First-principles data

Within r²SCAN+rVV10, the reaction SiH4(g) + Cl* → SiH3* + HCl(g) (exchange with a surface group; the two bonds swap partners) at a surface Ge atom next to Ge on (2×1) phase of Cl-covered Si(001) (cell cross-section 2.36 nm² parallel to the surface) (remark: other bonds change too) is found to have a ZPE(TS) − ZPE(adsorbed state) of -0.05 eV, a ZPE(TS) − ZPE(separated reactants) of -0.02 eV and a zero-point energy correction to the reaction energy from the separated reactants to the separated products of -0.01 eV.
Magnesium substituting for tin in tetragonal rutile stannic oxide (charge +1, spin 3/2, about Cs symmetry, nucleus: Sn with 6 O at 2.01 to 2.16 Å, 2.16 Å from the atom with the most spin, mean of 2 alike) was studied in HSE (remark: a lower, rearranged state exists; the ground state is unsure; the isotropic part lacks core polarization), where its isotropic component of the tin-119 hyperfine tensor equals 48.1 MHz and its A_dip(¹¹⁹Sn) (A∥ = A_iso + 2A_dip) equals 1.80 MHz.
The etch step ClF3(g) → ClF (near the surface, with no covalent bond to it) + 2 F (together on the site's own Si), with the surface's Si-Si (the named bond) parted (the first reaction of ClF3 near the Si-Si back bond of (*Si)3SiF) on Si(111), with one F on each top Si atom (1.15 nm² cell) was studied in r²SCAN+rVV10 (remark: a structure isn't fully relaxed), where its fluorine-chlorine distance in the transition-state geometry, for the bond that breaks equals 2.03 Å and its ω_imag at the TS, lower bound on its absolute value equals 228 cm⁻¹.
Within HSE, Sm-doped polar orthorhombic HfO2 (Pca2₁) with Sm on 6.25% of cation sites and charge-compensating vacancies on 1.56% of O sites (cell and ions relaxed to zero stress, single Hf30Sm2O63 SQS cell) (remark: not checked against measurements) is found to have an a of 5.269 Å, a cell parameter b of 5.056 Å and a lattice constant c of 5.097 Å.
Within r²SCAN, platinum substituting for magnesium in B1 magnesia (most stable geometry for each charge state) (remark: the supercell may bias an open shell's anisotropy; not checked against measurements) is found to have a biaxial strain coefficient of the formation energy, (001) plane, tensile strain positive, charge state q = 0 of -112 meV/% and a dE_f/dε (uniaxial stress ∥ [110], tensile ε > 0, q = 0) of -53 meV/%.
Within HISS, vacant O site near the boundary between Al2O3 and GaN(0001) (0.8 Å into the amorphous Al2O3 from interface 1, the Ga face, (0001), of GaN against Al2O3, total charge +1, reaction: H in the O vacancy → the vacancy + H on a nearby anion) (remark: one path at one site in one model; not checked against measurements) is found to have a forward barrier height of 2.60 eV.
Within r²SCAN+rVV10//rev-vdW-DF2, cyclo[CH(SiH2)CHCHCHCH] adsorbed on Sc/Si-terminated ScSi(010) (axes c < a < b) (remark: the same calculation in rev-vdW-DF2 missed its lab check; the program warned about an electronic state) is found to have a formation energy relative to SiH4(g), CH4(g) and H2(g) of 4.78 eV.
Within r²SCAN-D4/SMD//B3LYP-D4, Si-C cleavage by HF2⁻(aq) in Si(OH)3-CH2SiH3 (cluster model for SiC or SiCO) (3 additional explicit H₂O, etchant at 1 mol L⁻¹, associative reaction path) (remark: this method missed its lab check) is found to have a G(reactant complex) − G(separated reactants) at 25 °C of 2.6 kJ/mol, a Gibbs free energy change at 25 °C from the separated reactants to transition state 1 (Si-F bond-forming step) of 55.2 kJ/mol, a Gibbs free energy of the intermediate (adduct) relative to the separated reactants at 25 °C of 30.7 kJ/mol, a ΔG(25 °C) for separated reactants → TS2 (3 H transfers accompanying Si–C cleavage) of 128.6 kJ/mol and a ΔG of the product complex vs. separated reactants (25 °C) of -95.3 kJ/mol.
A full inhibitor layer of pinacolborane (bound by HBpin → BC6H12O2* + ½ H2) on pristine Mo(110) (1.54 nm² slab cell, inhibitor loading 2.6 molecules/nm²) was studied in r²SCAN+rVV10 (remark: this form may be reached only by further steps), where its work function φ equals 2.55 eV.
Within LAK on r²SCAN geometries, an In atom (bonded to 5 O; 3.78 Å from the defect) at an O vacancy holding one H (charge +1; as H on metal; the missing O was bonded to 1 In, 1 Ga and 1 Zn; nearest metals Ga at 1.8 Å, In at 2.3 Å, Zn at 2.6 Å, Ga at 3.3 Å and Zn at 3.5 Å) in amorphous indium gallium zinc oxide with an atomic ratio of In:Ga:Zn = 2:1:1 (remark: such values missed their lab check, which had only other elements; a learned potential made the glass) is found to have a ¹¹⁵In C_Q of 184 MHz.
gaseous TeS (name: tellurium monosulfide) was studied in r²SCAN-D4//ωB97X-D3(BJ) (remark: the singlet is spin-contaminated, so the true gap is probably about twice this), where its singlet–triplet splitting ΔEST (singlet minus triplet, no ZPE) equals 0.24 eV.
A Zn atom (with a share of the trapped electrons; neighbours O at 1.94, 2.03 and 2.13 Å; nearest metal Zn at 2.48 Å; 6.02 Å from the defect) at interstitial H (charge -1; as a hydroxyl; nearest metals Zn at 2.3 Å, In at 2.4 Å, Zn at 2.4 Å, Zn at 2.5 Å and Zn at 2.8 Å) in amorphous InGaZnO4 was studied in r²SCAN (remark: such values missed their lab check; a learned potential made the glass; it may ionize in a larger cell; metals trap two of the electrons, and in HSE06 such forms are almost never as stable as charge +1; includes a lasting rearrangement of the glass), where its zinc-67 quadrupolar coupling C_Q equals -20.8 MHz and its EFG tensor asymmetry equals 0.72.
BiPd2O4 (P-1) (r2SCAN structure, axes a < b < c) was studied in r²SCAN + Boltzmann transport with a constant mean free path (remark: this method missed its lab check; it has a gap, or nearly one, in some functional, so may be no metal; so anisotropic that a polycrystal's value can lie far from the mean), where its 1/(e·abs(mean RH)) at 295 K equals 0.246 ×10²² cm⁻³ and its Hall mobility per nanometre of carrier mean free path (T = 295 K) equals 3.80 cm² V⁻¹ s⁻¹.
Within rev-vdW-DF2, *SiCl2I → *SiClI + *Cl on t-MoSi2(112) (tetragonal phase, Si-terminated) (remark: not checked against measurements) is found to have a ΔrE for separately adsorbed species of -0.39 eV.
Within RPBE//rev-vdW-DF2, CH2CHCHCH2 adsorbate on the aluminum-terminated (001) face of θ-CuAl2 (remark: the same calculation in rev-vdW-DF2 missed its lab check) is found to have an adsorption energy ΔE_ads (exothermic negative) of -0.89 eV and a ΔE_form (ref. CH4(g) and H2(g)) of 4.18 eV.
Within LAK on r²SCAN geometries, an O atom (bonded to 1 In, 2 Ga and 1 Zn; to 2 In and 2 Ga without the defect; 3.26 Å from the defect) at interstitial H (charge -1; as a hydroxyl; nearest metals Zn at 2.5 Å, In at 2.6 Å, In at 2.6 Å, Zn at 2.9 Å and Ga at 3.0 Å) in amorphous indium gallium zinc oxide with an atomic ratio of In:Ga:Zn = 2:2:1 (remark: such values missed their lab check; a learned potential made the glass; metals trap two of the electrons, and in HSE06 such forms are almost never as stable as charge +1; includes a lasting rearrangement of the glass) is found to have a ¹⁷O QCC (C_Q) of -2.95 MHz.
Within CCSD(T)//ωB97X-D3(BJ), the gas-phase dissociation HMe-amd → CH3NCCH3 + NHMe (parent molecule: N,N'-dimethylacetamidine) (remark: not checked against measurements) is found to have a bond strength (BDE, 0 K) of 3.88 eV.
a free-standing Hf0.5Zr0.5O2 slab (parent phase: tetragonal P42/nmc, orientation: (001), cation layers: 6) (bare 1×2 slab, Hf and Zr on alternating cation planes, indices based on a 3.6 × 3.6 × 5.2 Å unit cell) was studied in r²SCAN+rVV10 (remark: not checked against measurements; it may have no barrier to the lower form; only metastable), where its mean cation Bader charge QB in cation layer 1 from the surface, averaged over the upper and lower faces equals 2.60 e, its mean cation Bader charge QB in cation layer 2 from the surface, averaged over the upper and lower faces equals 2.66 e and its mean cation Bader charge QB in cation layer 3 from the surface, averaged over the upper and lower faces equals 2.67 e.
NH on HfN(100) with mixed Hf/N termination (1.03 nm² of surface per periodic cell) was studied in r²SCAN+rVV10//rev-vdW-DF2 (remark: not checked against measurements; the surface itself rearranges; the program warned about an electronic state), where its ΔEf per adsorbate at 3.9 nm^-2 vs. NH3(g) and H2(g), mean equals -0.45 eV.
Within HSE06 on r²SCAN geometries, an O atom (bonded to 3 In at 2.04 to 2.11 Å) in amorphous In-Ga oxide (In:Ga = 3:1) (defect-free, quenched sample 3) (remark: such values missed their lab check; a learned potential made the glass) is found to have a ¹⁷O QCC (C_Q) of 5.99 MHz.
Within r²SCAN+rVV10, the reaction Si-O + HCl → Si-Cl + H-O of one molecule with one Si-O bond in OH-containing amorphous SiO2 (OH/Si molar ratio 1/6, cell composition Si36O75H6) (single 1.64 Å bond picked for low TS energy, attacked Si 4-fold coordinated by O, leaving O 2-fold coordinated by Si, bond angle at that O 125°) (remark: the glass is a bond-switching model; the highest of 2 saddles; rough, as the saddle's unstable mode wasn't resolved; a higher saddle may lie on the way) is found to have a change in zero-point energy from the isolated gas molecule and empty glass to the transition state of 0.09 eV.
Ru(chd) adsorbed on Ru/Si-terminated CsCl-type RuSi(110) (chd: 1,3-cyclohexadiene) was studied in RPBE//rev-vdW-DF2 (remark: the same calculation in rev-vdW-DF2 missed its lab check), where its formation energy, ΔE_form, using solid Ru, CH4 gas and H2 gas as references equals 7.37 eV.
Within ωB97M-V/SMD//B3LYP-D4, the first transition state in the aqueous cleavage of the Ge-N bond of Ge(OH)3-NHGe(OH)3 (a cluster model of the oxidised surface of a nitride of Ge) by H2O2 (keeping its O-O bond) (3 further explicit waters, etchant at 1 mol/L, associative path; at this point: Ge-O forms and H transfer) is found to have a Wiberg bond index of the Ge–N bond to the leaving group of 0.78, a central Ge atomic charge (IAO) of 1.67 e, an IAO-derived partial atomic charge on the N being displaced of -1.08 e and a WBI(Ge–O, forming) of 0.35.
An O atom (neighbours In at 2.15 Å (which has 6 O), In at 2.17 Å (6 O), In at 2.18 Å (5 O); 3.96 Å from the defect) at an O vacancy holding one H (charge 0; as H on metal; the missing O was bonded to 2 In and 1 Ga; nearest metals Ga at 1.6 Å, In at 2.2 Å, In at 2.7 Å, Ga at 3.1 Å and Ga at 3.4 Å) in amorphous oxide of In and Ga in the atomic ratio 1:2 was studied in r²SCAN (remark: a learned potential made the glass; this form is never the stable one in HSE06), where its s-channel spin population in the atom's projector augmented-wave sphere equals 0.012 electrons and its p-orbital spin population in the atom's PAW sphere equals 0.058 electrons.
The reaction Hf(NEtMe)4 → Hf(NEtMe)3* + NEtMe* (Hf(NEtMe)4 = tetrakis(ethylmethylamido)hafnium) at a full inhibitor layer of pyridine (bound by pyridine → C5H4N* + ½ H2; 4.7 per nm²) on pristine W(110) (supercell area 1.48 nm², p_gas = 10 Pa) was studied in transition-state theory on rev-vdW-DF2//r²SCAN+rVV10 (remark: not checked against measurements; from a constrained structure, not a true saddle; the final products' energy is unknown; the inhibitors move aside, over an unknown barrier; with estimated vibrations), where its log10 of the site-normalized net reaction rate in s⁻¹ at 150 °C, with competing channels neglected equals -65.6, its log10 of the site-normalized net reaction rate in s⁻¹ at 250 °C, with competing channels neglected equals -54.4 and its log10 of the site-normalized net reaction rate in s⁻¹ at 350 °C, with competing channels neglected equals -46.8.
an isolated pair of neutral Li and Ru atoms (lowest electronic state found, head-on collision, by centre-of-mass energy) was studied in scalar-relativistic PBE0 (remark: not checked against measurements), where its internuclear separation at closest approach for E = 1000 eV equals 0.3198 Å and its internuclear separation at closest approach for E = 3000 eV equals 0.1861 Å.
One CH4 molecule in organosilicate glass (SiCOH) with CH3/Si = 1/3 (Si30C10O55H30 model) (most favorable site in one cell, center to nearest glass atom 2.38 Å before insertion, shortest contact after insertion 2.27 Å for H–H) was studied in rev-vdW-DF2 on r²SCAN+rVV10 geometries (remark: not checked against measurements; the glass is a bond-switching model), where its dissolution energy (referenced to the free gas, negative if favorable) equals -0.25 eV.
Within r²SCAN, molecular N2 at an interstitial site in a-In-Zn-O (In:Zn atomic ratio 1:2) (charge 0, as an N2 molecule, with N bonded to Zn at 2.07 Å, and N bonded to In at 2.62 Å) (remark: a learned potential made the glass) is found to have a d(N–N) of 1.095 Å, a wavenumber of the highest harmonic normal mode of the defect in a frozen host of 2365 cm⁻¹ and an average partial charge of that nitrogen from Bader analysis of -0.06 e.
Within ωB97M-V/SMD//B3LYP-D4, splitting of Si(CH3)(OH)2–OSiH3 (a cluster mimicking low-k organosilica) at the Si–O bond by H2F3⁻ under aqueous conditions (3 additional explicit H₂O, etchant at 1 mol L⁻¹, associative reaction path) (remark: this method missed its lab check; the change with temperature is unreliable) is found to have a maximum Gibbs energy rise from the reactants or any minimum to a later transition state at 80 °C of 62.3 kJ/mol and a decadic logarithm of the Eyring–Polanyi rate per bond in s⁻¹ at 80 °C with etchant at 1 mol dm⁻³ of 3.7.
The nitrogen interstitial in 2H-molybdenum(IV) selenide was studied in r²SCAN+rVV10, where its minimum N–Se interatomic distance in charge state 0 equals 1.88 Å and its minimum N–Se interatomic distance in charge state -1 equals 1.87 Å.
A neutral P atom on Si's site in H/Si(001)-(2×1) with ε∥ = −3.0% (cell cross-section 2.22 nm² parallel to the surface) was studied in r²SCAN+rVV10, where its average P-host bond distance d_avg (surface atomic layer) equals 2.30 Å, its mean P–host bond length with P one atomic layer below the topmost layer equals 2.30 Å, its mean length of the P atom's bonds to the host (in the third atomic layer (between the dimer rows)) equals 2.33 Å, its mean length of the P atom's bonds to the host (in the third atomic layer (under a dimer row)) equals 2.29 Å, its mean length of the P atom's bonds to the host (in the fourth atomic layer (between the dimer rows)) equals 2.33 Å and its mean length of the P atom's bonds to the host (in the fourth atomic layer (under a dimer row)) equals 2.29 Å.
Within DD-PBE0 on HSE06 geometries, B on C's site next to interstitial O in 4H-SiC (P63mc) (4H polytype, charge 0, spin 1/2, on the hexagonal site of C, about Cs symmetry, nucleus: Si with 1 O at 1.85 Å, 3 C at 1.86 to 1.91 Å and 1 B at 2.09 Å, 2.09 Å from the atom with the most spin) (remark: this charge is never the stable one; the isotropic part lacks core polarization) is found to have an isotropic hyperfine interaction with the ²⁹Si nucleus of -55.2 MHz and an A_dip(²⁹Si) (A∥ = A_iso + 2A_dip) of -17.7 MHz.